r²SCAN run on strontium molybdate (SrMoO4) (No. 14), (001) surface, film thickness 3.5 Å finished: surface energy σ = 0.40 J/m^2
r²SCAN run on RuRh2 intermetallic (No. 139), (001) surface, film thickness 17.0 Å finished: surface energy σ = 2.53 J/m^2
GGA-PBEsol run on francium rubidium hydride (FrRb4H5) (No. 71), (100) surface, film thickness 6.4 Å finished: surface energy σ = 0.27 J/m^2
HSE run on CsRb4Br5 (Immm), (001) surface, 12.2 Å film finished: surface energy σ = 0.20 J/m^2